First-principles data

## gas-phase ion-pair formation e⁻ + TiH(vinyl)3 → TiH(vinyl)2⁺ + C2H3⁻ + e⁻
PBE0-D3(BJ)//ωB97X-D3(BJ) results
remark: not checked against measurements
thermodynamic threshold (T = 0 K): 9.03 eV

## gas-phase dissociative ionization e⁻ + Ti(NHMe)(NMe2)3 → Ti(NMe2)3⁺ + NHMe + 2 e⁻
r2SCAN-D4//ωB97X-D3(BJ) results
remark: not checked against measurements
thermodynamic threshold (T = 0 K): 8.94 eV

## gas-phase dissociative electron attachment e⁻ + PMe2(tBu) → PMe(tBu)⁻ + CH3
PBE0-D3(BJ)//ωB97X-D3(BJ) results
remark: not checked against measurements
thermodynamic threshold (T = 0 K): 2.35 eV

## the gas-phase dissociative ionization e⁻ + Se(OiPr)2 → Se(OiPr)⁺ + OiPr + 2 e⁻
PBE0-D3(BJ)//ωB97X-D3(BJ) results
remark: not checked against measurements
thermodynamic threshold (T = 0 K): 10.68 eV

## gas-phase dissociative electron attachment e⁻ + VCpF → VCp⁻ + F
r2SCAN-D4//ωB97X-D3(BJ) results
remark: not checked against measurements; a ground state's spin is unsure
thermodynamic threshold (T = 0 K): 6.11 eV

## gas-phase ion-pair formation e⁻ + BMe2(dmp) → BMe2⁻ + dmp⁺ (rearranged) + e⁻, dmp: 3-dimethylaminopropyl
CCSD(T)//ωB97X-D3(BJ) results
remark: not checked against measurements
thermodynamic threshold (T = 0 K): 9.78 eV

## gas-phase dissociative ionization e⁻ + BMe2(NEt2) → BMe2 + NEt2⁺ (rearranged) + 2 e⁻
CCSD(T)//ωB97X-D3(BJ) results
remark: not checked against measurements
thermodynamic threshold (T = 0 K): 10.45 eV

## gas-phase ion-pair formation e⁻ + VCl3(NEt2) → VCl2(NEt2)⁺ + Cl⁻ + e⁻
r2SCAN-D4//ωB97X-D3(BJ) results
remark: not checked against measurements
thermodynamic threshold (T = 0 K): 7.57 eV

## the gas-phase dissociative ionization e⁻ + CoCp(CO)(py) → CoCp(CO) + pyridine⁺ + 2 e⁻, py: pyridine
PBE0-D3(BJ)//ωB97X-D3(BJ) results
remark: not checked against measurements; a ground state's spin is unsure
thermodynamic threshold (T = 0 K): 9.57 eV

## the gas-phase ion-pair formation e⁻ + CrO2H(NMe2) → CrO2H⁻ + NMe2⁺ (rearranged) + e⁻
B2GP-PLYP-D3(BJ)//ωB97X-D3(BJ) results
remark: not checked against measurements; the double hybrid and the other functionals disagree
thermodynamic threshold (T = 0 K): 7.55 eV

## gas-phase negative ion formation via e⁻ + CHF2CF2CHF2 → CHF2CF2CF2 + H⁻, parent molecule: 1,1,2,2,3,3-hexafluoropropane
CCSD(T)//ωB97X-D3(BJ) results
remark: not checked against measurements
thermodynamic threshold (T = 0 K): 3.67 eV

## the gas-phase dissociative electron attachment e⁻ + Co(CO)2(NO)(OH2) → Co(CO)(NO)(OH2)⁻ (as loosely held pieces) + CO
CCSD(T)//ωB97X-D3(BJ) results
remark: not checked against measurements; some of this molecule's thresholds have a large triples correction
thermodynamic threshold (T = 0 K): 0.33 eV

## gas-phase dissociative ionization e⁻ + MoO2(NH2)(iPr-amd) → MoO2(NH2) + iPr-amd⁺ (rearranged) + 2 e⁻, iPr-amd: N,N'-diisopropylacetamidinato
r2SCAN-D4//ωB97X-D3(BJ) results
remark: not checked against measurements
thermodynamic threshold (T = 0 K): 9.42 eV

## the gas-phase dissociative ionization e⁻ + CrCp(CO)(NO) → Cr(CO)(NO)⁺ + Cp + 2 e⁻
B2GP-PLYP-D3(BJ)//ωB97X-D3(BJ) results
remark: not checked against measurements
thermodynamic threshold (T = 0 K): 10.40 eV

## the gas-phase dissociative electron attachment e⁻ + SnF4(AsH3) → SnF4⁻ + AsH3
CCSD(T)//ωB97X-D3(BJ) results
remark: not checked against measurements
thermodynamic threshold (T = 0 K): -1.95 eV

## the gas-phase dissociative electron attachment e⁻ + NiMe2(cod) → NiMe(cod) + CH3⁻, cod: 1,5-cyclooctadiene
PBE0-D3(BJ)//ωB97X-D3(BJ) results
remark: not checked against measurements
thermodynamic threshold (T = 0 K): 1.72 eV

## Co(CO)4⁻ formation through loss of neutral CF3 in DEA to gaseous Co(CF3)(CO)4
B2GP-PLYP-D3(BJ)//ωB97X-D3(BJ) results
remark: not checked against measurements; the double hybrid and the other functionals disagree
thermodynamic threshold (T = 0 K): -3.31 eV

## gas-phase dissociative electron attachment e⁻ + V(NtBu)F3 → V(NtBu)F2⁻ + F
B2GP-PLYP-D3(BJ)//ωB97X-D3(BJ) results
remark: not checked against measurements
thermodynamic threshold (T = 0 K): 4.14 eV

## the gas-phase dissociative electron attachment e⁻ + Nb(tBu)Cl4 → NbCl4⁻ + tBu
PBE0-D3(BJ)//ωB97X-D3(BJ) results
remark: not checked against measurements
thermodynamic threshold (T = 0 K): -1.45 eV

## gas-phase dissociative ionization e⁻ + Ti(OMe)3(OSiMe3) → Ti(OMe)2(OSiMe3)⁺ + OCH3 + 2 e⁻
r2SCAN-D4//ωB97X-D3(BJ) results
remark: not checked against measurements
thermodynamic threshold (T = 0 K): 10.45 eV

## gas-phase dissociative electron attachment e⁻ + AuMe3(PMe3) → AuMe2(PMe3)⁻ (as loosely held pieces) + CH3
CCSD(T)//ωB97X-D3(BJ) results
remark: not checked against measurements
thermodynamic threshold (T = 0 K): 0.40 eV

## gas-phase ion-pair formation e⁻ + Ti(NHMe)(NMe2)3 → Ti(NMe2)3⁺ + NHMe⁻ + e⁻
r2SCAN-D4//ωB97X-D3(BJ) results
remark: not checked against measurements
thermodynamic threshold (T = 0 K): 8.68 eV

## gas-phase electron-impact dissociative ionization Cr(CO)5(PH3) + e⁻ → CO⁺ + Cr(CO)4(PH3) + 2e⁻
B2GP-PLYP-D3(BJ)//ωB97X-D3(BJ) results
remark: not checked against measurements
thermodynamic threshold (T = 0 K): 16.09 eV

## gas-phase dissociative electron attachment e⁻ + La(NEtMe)2(OH) → La(NEtMe)(OH) + NEtMe⁻
r2SCAN-D4//ωB97X-D3(BJ) results
remark: not checked against measurements
thermodynamic threshold (T = 0 K): 2.60 eV

## gas-phase dissociative ionization e⁻ + SnCl2(OEt) → SnCl(OEt) + Cl⁺ + 2 e⁻
CCSD(T)//ωB97X-D3(BJ) results
remark: not checked against measurements
thermodynamic threshold (T = 0 K): 14.63 eV

## gas-phase dissociative ionization e⁻ + WCl4(OiPr)2 → WCl4(OiPr)⁺ + OiPr + 2 e⁻
PBE0-D3(BJ)//ωB97X-D3(BJ) results
remark: not checked against measurements
thermodynamic threshold (T = 0 K): 10.70 eV

## gas-phase dissociative ionization e⁻ + Ge(Me-amd)2 → Ge(Me-amd)⁺ + Me-amd + 2 e⁻, Me-amd: N,N'-dimethylacetamidinato
r2SCAN-D4//ωB97X-D3(BJ) results
remark: not checked against measurements
thermodynamic threshold (T = 0 K): 8.72 eV

## the gas-phase dissociative electron attachment e⁻ + LaCl2(NEt2) → LaCl(NEt2)⁻ (rearranged) + Cl
r2SCAN-D4//ωB97X-D3(BJ) results
remark: not checked against measurements
thermodynamic threshold (T = 0 K): 4.48 eV

## the gas-phase dissociative electron attachment e⁻ + Cu(acac)(PMe3) → Cu(PMe3) + acac⁻, acac: acetylacetonato
r2SCAN-D4//ωB97X-D3(BJ) results
remark: not checked against measurements
thermodynamic threshold (T = 0 K): 1.70 eV

## gas-phase dissociative electron attachment e⁻ + SbCl2(OiPr) → SbCl(OiPr)⁻ + Cl
CCSD(T)//ωB97X-D3(BJ) results
remark: not checked against measurements
thermodynamic threshold (T = 0 K): 2.00 eV

## gas-phase dissociative electron attachment e⁻ + Ti(NCO)(NMe2)3 → Ti(NMe2)3 + NCO⁻
PBE0-D3(BJ)//ωB97X-D3(BJ) results
remark: not checked against measurements
thermodynamic threshold (T = 0 K): 1.49 eV

## gas-phase dissociative electron attachment e⁻ + SeMe(NiPr2) → Se(NiPr2) + CH3⁻
CCSD(T)//ωB97X-D3(BJ) results
remark: not checked against measurements
thermodynamic threshold (T = 0 K): 2.07 eV